DFT results

We ran GAM on Ti₄Ru₂Fe₄Ir₂Zn₃Ga (Fmm2) (pressurized to 6 GPa) (remark: doubtful) and found that its total magnetic moment per atom is 0.3 Bohr magnetons per atom.

When NbCo2 (P63/mmc) (+1.6% biaxial strain in the (0001) plane, other dimensions held) is calculated with HSE06 hybrid DFT (remark: doubtful: the cells may be in different spin or electronic states, so their differences needn't come from the stated change), the total magnetic moment per atom is 1.5 Bohr magnetons per atom.